DFT results

Task: estimate the RPBE result for a 3-atom Ta cluster on Ru(0001), with a full layer of H in fcc hollows (most stable structure found, including reactions with the surface) (remark: the same calculation in r2SCAN+rVV10 missed its lab check; it reacts with the surface, and a lower structure may well be missing).
Answer: island binding energy per atom with respect to well-separated adatoms (> 0 if bound) 1.15 eV, E/atom above the bulk metal 0.51 eV and E_b = (E_slab + n E_atom − E_cluster/slab)/n 6.97 eV

Q: What does ωB97M-V/C-PCM//B3LYP-D4 with no outer waters give for the aqueous equilibrium [Mn(NH3)4(H2O)2]²⁺ + NH3 ⇌ [Mn(NH3)5(H2O)]²⁺ + H2O (remark: the same calculation in ωB97M-V/SMD missed its lab check)?
A: The lg K for complex formation at 25 °C is 2.2.

Task: estimate the LAK on r2SCAN geometries result for an O atom (bonded to 1 In, 1 Ga and 2 Zn; 2.68 Å from the defect) at an O vacancy holding one H (charge +1; as H on metal; the missing O was bonded to 1 In, 1 Ga and 2 Zn; nearest metals Zn at 1.7 Å, Zn at 1.9 Å, Ga at 2.2 Å, In at 2.5 Å and Zn at 3.1 Å) in low-density amorphous InGaZnO4 (4.75 g/cm³) (remark: such values missed their lab check; a learned potential made the glass).
Answer: electric quadrupole coupling constant C_Q of the O-17 nucleus 2.61 MHz

Task: estimate the ωB97X-D3(BJ) result for the product complex of the gas-phase protolysis Mo(CH2CHCH2)Cp(CO)2 + N2H4 → Mo(CH2CHCH2)(NH2NH)(CO)2 + CpH (total electron spin 0).
Answer: r(H–C) for the bond made in the reaction 1.11 Å and Mayer bond order (MBO) of the H–C bond created during the reaction 0.90

Q: What does r2SCAN with HSE06 band edges + a hydrogenic model with r2SCAN's band mass give for interstitial As in bixbyite In2O3 in Ia-3 (in the growth that favours it most, with chemical potentials relative to the elements of 0 eV for As) (remark: a lower state may be missing; not checked against measurements)?
A: The formation energy at the VBM for charge state +2 is -0.88 eV, the formation energy at the VBM for charge state +1 is 1.62 eV and the formation energy at the VBM for charge state 0 is 4.20 eV.

Q: What does RPBE//rev-vdW-DF2 give for CH3N(CH3)CH2C(CH3)O* dissociation to CH3CCH2N(CH3)CH3* + O* on the NiAl(110) surface exposing both Al and Ni?
A: The TS energy vs. gas-phase reactant is 0.73 eV.

Q: What does r2SCAN+rVV10 give for initially bare Si0.5Ge0.5(100), with buckled dimers (p(2×2)), after adsorbing 4.9 Br per nm² (1.23 nm² supercell) (remark: one random arrangement of the alloy)?
A: The mean Bader charge before modification of surface Si bonded to 1 Br of the added atoms is 0.03 e, the avg. Bader partial charge, surface Si carrying 1 added Br, after modification is 0.77 e, the average intact back-bond distance to Ge and Si prior to modification, for surface Si subsequently coordinated by 1 added Br is 2.382 Å and the average length of intact back bonds to Ge and Si after modification, for surface Si bonded to 1 added Br is 2.411 Å.

Q: What does r2SCAN molecular dynamics give for a PKA on the C sublattice of cubic CSi in F-43m (PKA bonded to 4 Si, 184-atom supercell, T = 0 K, recoil about 3° off [110] and 33° from the direction to a bonded neighbor, impact parameter 0.2 Å with the C atom 3.1 Å ahead)?
A: The max. KE of any other atom (E_PKA = 11.9 eV) is 2.3 eV, the max. KE of any other atom (E_PKA = 14.3 eV) is 2.7 eV, the max. KE of any other atom (E_PKA = 17.2 eV) is 3.1 eV, the max. KE of any other atom (E_PKA = 20.6 eV) is 3.6 eV, the max. KE of any other atom (E_PKA = 22.6 eV) is 4.5 eV and the max. KE of any other atom (E_PKA = 24.8 eV) is 4.1 eV.

Task: estimate the optB88-vdW//rev-vdW-DF2 result for SiCl4(a) → SiCl3(a) + Cl(a) on the Co(0001) facet (remark: not checked against measurements).
Answer: ΔE of reaction with adsorbates at infinite separation -1.60 eV

Q: What does HSE06 ΔSCF give for a Ga atom (bonded to 3 N at 1.87 Å; 2.2 Å from the defect's centre; 1.3 Å into the GaN from the interface at the Ga face (0001) of GaN) at an O vacancy (charge +2; 0.8 Å into the amorphous Al2O3 from the interface at the Ga face (0001) of GaN) in a stack of Al2O3 on (0001) GaN (remark: atoms' shifts narrowly missed their lab check; one small model of the interface; the glass has partly ordered; includes a wider rearrangement of the stack)?
A: The Ga 2p core-level shift relative to the same atom in the defect-free structure is 1.59 eV.

Q: What does HISS give for H interstitial near the Si4O5N2–Si(001) interface (8.2 Å into Si from interface 2, 2 Si bonds at q = +1, 1 Si bonds at q = -1) (remark: one site in one model; the same calculation in HSE06 missed its lab check)?
A: The E(+1/-1) − E_V, with E_V of Si is 1.11 eV.

Q: What does HSE give for substitutional lanthanum on the aluminum site (La_Al) in α-Al2O3 (charge +1, spin 1/2, about C1 symmetry, nucleus: Al with 6 O at 1.78 to 2.22 Å, 2.22 Å from the atom with the most spin)?
A: The ²⁷Al nuclear quadrupole coupling constant (NQCC) is -7.95 MHz, the asymmetry parameter η is 0.74, the site spin magnetisation (Voronoi-cell integration) is -0.006 electrons, the PAW-sphere s spin population of the atom is -0.002 electrons, the N_p↑ − N_p↓ in the atom's PAW sphere is -0.004 electrons and the d-projected spin magnetization within the atom's PAW sphere is -0.001 electrons.

Q: What does GGA-PBEsol give for rutile TiO2 with 4 Ga for Ti and 2 O vacancies in 8 formula units (lowest arrangement found, stress-free, space group P1, the ideal rutile cell's axes a ≤ b) (remark: the same calculation in PBEsol on the r2SCAN+rVV10 structure missed its lab check; the rutile cell is probably only metastable)?
A: The a-axis high-frequency permittivity ε_∞ is 5.06, the clamped-ion permittivity along the b axis is 5.12 and the c-axis electronic dielectric constant is 5.76.

Task: estimate the GGA-PBEsol result for the band of the Si-Cl stretch of Cl bonded to Si (mixed with the motion of the slab's own bonds; one mode per cell) at the reacting site after the step SiHCl3(g) → SiHCl2* + Cl* (at two bonded surface atoms (bare Si and bare Si)) on otherwise H-covered Si(110) (1.3 nm² cell) (remark: not checked against measurements; the product may have lower forms).
Answer: surface-normal component of the infrared intensity per cell 1.9 km/mol

Q: What does BEEF-vdW on rescaled rev-vdW-DF2 geometries give for the P_Cu defect 2.1 Å below the Cu(111) surface (remark: the same calculation in rev-vdW-DF2 missed its lab check on pure metals)?
A: The ΔE_sub (P from PH3(g) − 3/2 H2(g), Cu to Cu(s)) is 0.06 eV and the energy change on moving the impurity to this site from an equivalent site 4.1 Å below the surface is 0.02 eV.

Task: estimate the r2SCAN+rVV10 result for a free-standing (110) film of 2 cation layers cut from polar orthorhombic (Pmn21) HfO2 (indexed on a 3.4 × 5.1 × 3.8 Å cell, bare) (remark: not checked against measurements).
Answer: average metal–oxygen bond distance for surface O bonded to 2 cations 2.03 Å, avg. Bader charge of surface O (CN = 2) -1.29 e, average metal–oxygen bond distance for surface O bonded to 3 cations 2.14 Å, avg. Bader charge of surface O (CN = 3) -1.33 e, average metal–oxygen bond distance for surface O bonded to 4 cations 2.18 Å and avg. Bader charge of surface O (CN = 4) -1.32 e

Q: What does optB88-vdW//rev-vdW-DF2 give for the reaction 5 MoO2Br2(g) + 4 Si2Cl6(g) + 17 H2(g) → Mo5Si3(s) + 5 SiBr2Cl2(g) + 14 HCl(g) + 10 H2O(g) (remark: this method missed its lab check, putting depositions too far uphill)?
A: The reaction energy (electronic) is 5.71 eV, the Gibbs free energy change at 200 °C for gaseous reactants and products each at 1 bar is 4.55 eV, the Gibbs free energy change at 300 °C for gaseous reactants and products each at 1 bar is 3.95 eV and the Gibbs free energy change at 400 °C for gaseous reactants and products each at 1 bar is 3.39 eV.

Task: estimate the binary-encounter-Bethe (BEB) theory on Hartree-Fock orbitals with an ωB97M-V threshold result for gaseous BFI (name: fluoroiodoboron) (remark: not checked against measurements).
Answer: total electron-impact ionization cross section Q_ion(10 eV) 0.157 Å², total electron-impact ionization cross section Q_ion(12 eV) 0.746 Å², total electron-impact ionization cross section Q_ion(15 eV) 1.98 Å², total electron-impact ionization cross section Q_ion(20 eV) 3.69 Å², total electron-impact ionization cross section Q_ion(30 eV) 5.91 Å² and total electron-impact ionization cross section Q_ion(50 eV) 7.44 Å²

Task: estimate the r2SCAN+rVV10 result for the reaction O-H* + O-HfCl3* → (O)2HfCl2* + HCl (later ligand exchange; following O-H* + HfCl4 → O-HfCl3* + HCl; the grafted Hf is bonded to two O and one OH of the surface) on hydroxylated monoclinic ZrO2(001) with 7.5 bridging OH/nm² (1.07 nm² supercell) (remark: not checked against measurements).
Answer: reaction energy ΔE_r to the isolated products 2.34 eV, E_rxn to the isolated products, best site sampled 1.57 eV, reaction energy, final state = products on the surface before desorption 1.85 eV and E_des of the gaseous product 0.49 eV

Q: What does PBE0-D3(BJ) give for gaseous WOCl3?
A: The tungsten-chlorine bond length (central atom to ligand atom) is 2.253 Å, the tungsten-oxygen bond length (central atom to ligand atom) is 1.671 Å, the IAO charge on the central W is 1.40 e and the Q_Bader(W), central atom is 2.34 e.

Task: estimate the a collision-limit estimate on PBE0-D3(BJ) result for the gas-phase reaction GeMe3(vinyl) → GeMe3 + vinyl (remark: not checked against measurements).
Answer: upper bound on log10(k∞/s⁻¹) at 200 °C -20.4, upper bound on log10(k∞/s⁻¹) at 300 °C -13.5 and upper bound on log10(k∞/s⁻¹) at 400 °C -8.7

Q: What does r2SCAN ΔSCF on r2SCAN+rVV10 geometries give for a surface Ir atom (bonded to H and 9 Ir; 0.1 Å above the adsorbate-free surface's top heavy atom) beside the adsorbed product of the step N2H4 → NHNH2* + H* (N2H4 dissociates at a bond to H) on bare (111)-oriented iridium surface (coverage 0.98 × 10¹⁴ cm⁻²) (remark: the product may have lower forms)?
A: The Ir 4f7/2 core-level binding energy (CLBE, Fermi-level reference, aligned to one measured peak) is 60.55 eV, the ΔBE(Ir 4f7/2) vs. the substrate peak is -0.26 eV, the Ir 4f7/2 BE shift from the substrate line (initial-state part only) is -0.44 eV and the final-state contribution to the Ir 4f7/2 core-level shift relative to the substrate peak is 0.18 eV.

Q: What does PBE0-D3(BJ) give for the gas-phase reaction W(OEt)6 + H2O → W(OH)(OEt)5 + EtOH?
A: The magnitude of the imaginary vibrational frequency at the first-order saddle point is 657 1/cm, the d(O-H) of the breaking bond in the transition state is 1.161 Å, the d(W-O) of the breaking bond in the transition state is 2.194 Å, the d_TS(O-H), forming bond is 1.209 Å and the d_TS(W-O), forming bond is 2.238 Å.

Q: What does r²SCAN give for a Ga atom (bonded to 3 O and 1 H; to 4 O without the defect; 1.91 Å from the defect) at an O vacancy holding two H (charge +2; as one H on metal and a hydroxyl; the missing O was bonded to 2 Ga and 1 Zn; nearest metals Ga at 1.8 Å, Zn at 1.9 Å, Ga at 2.0 Å, Ga at 3.2 Å and Ga at 3.4 Å) in amorphous In-Ga-Zn-O (In:Ga:Zn = 1:1:4) (remark: not checked against measurements; a learned potential made the glass; without the cell's charged background, about 0.2 eV higher per unit of positive charge; with the core hole its sign may differ)?
A: The initial-state contribution to the Ga 1s binding energy shift from the average over Ga atoms in the defect-free film is 0.67 eV and the Ga 1s binding energy shift in the initial-state approximation, relative to the same atom without the defect is 0.84 eV.

Q: What does CCSD(T)//PBE0-D3(BJ) give for the gas-phase reaction ZnH(NHtBu) → Zn + tBuNH2 (remark: not checked against measurements)?
A: The ΔrH(298 K) is 18.9 kJ mol⁻¹.

Task: estimate the HSE result for a defect pair of substitutional nitrogen on the oxygen site and substitutional copper on the zinc site (N_O–Cu_Zn) in B4 OZn (charge +2, spin 1, about Cs symmetry, nucleus: Zn with 4 O at 1.92 to 2.11 Å, 2.72 Å from the atom with the most spin, mean of 2 alike) (remark: the isotropic part lacks core polarization).
Answer: isotropic hyperfine coupling constant of ⁶⁷Zn 2.39 MHz and axial hyperfine parameter b(⁶⁷Zn) (where A∥ = a + 2b) 0.63 MHz

Q: What does HSE06-D3(BJ)//r2SCAN+rVV10 with a ωB97M-V cluster correction give for the etch step (*Ge)3GeH + HF(g) → (*Ge)3GeF + H2(g) (HF replacing H) on (111) surface of germanium with every outermost atom terminated by a single hydrogen atom (cell area 1.25 nm²) (remark: r2SCAN+rVV10 missed its lab check on barriers)?
A: The E_a (from the adsorbed state) is 1.58 eV, the barrier height relative to the separated reactants is 1.46 eV and the E(TS) − E(adsorbed products) is 1.83 eV.

Q: What does HSE give for an Al atom (bonded to 5 O at 1.75 to 1.94 Å; 1.6 Å into the amorphous Al2O3 from the interface at the C face (000-1) of 4H-SiC) in a stack of Al2O3 on 4H-SiC(0001) (remark: one small model of the interface)?
A: The Al IAO charge (ground state) is 1.28 e.

Task: estimate the r2SCAN-D4//ωB97X-D3(BJ) result for the gas-phase dissociative ionization e⁻ + Al(EtCp)Me2 → Al(EtCp)Me + CH3⁺ + 2 e⁻ (remark: not checked against measurements).
Answer: thermochemical threshold at 0 K 13.17 eV

Q: What does r2SCAN-D4//ωB97X-D3(BJ) give for the gas-phase ionizing electron–CF3CF2CH3 collision yielding H + CF3CF2CH2⁺ + 2e with the ion in a rearranged structure (parent molecule: 1,1,1,2,2-pentafluoropropane)?
A: The thermochemical threshold at 0 K is 12.39 eV.

Task: estimate the HISS result for Si dangling bond with two Si and one O back bonds near the Si(001)/HfO2 interface (0.6 Å into the Si from interface 2, the lower (001) face of Si against HfO2, total charge +1, reaction: Si-H + H on an anion → bare Si + H2) (remark: one path at one site in one model; the same calculation in HSE06 missed its lab check).
Answer: energy at the top of the reaction barrier, taking an isolated uncharged dangling bond plus free H2 plus a hole at the silicon valence-band top as zero -0.40 eV and energy of the reaction end point, taking the isolated charge-neutral dangling bond plus H2(g) plus a hole at the silicon VBM as zero -0.51 eV

Task: estimate the rev-vdW-DF2//r2SCAN+rVV10 result for the reaction O-H* + MoO2Cl2 → O-MoO2Cl* + HCl at a full inhibitor layer of aniline (bound by aniline + OH* → C6H6N* + H2O; 2.7 per nm²), less one molecule per cell, on amorphous MoO3 surface bearing 4.1 OH groups per square nanometer, a model of the native oxide on Mo metal (surface cell area 1.46 nm²) (remark: not checked against measurements; from a constrained structure, not a true saddle; one patch of a glass that a learned potential made).
Answer: TS energy relative to separated reactants -0.02 eV and ΔE_TS, inhibited minus uninhibited surface, each at its best site -0.18 eV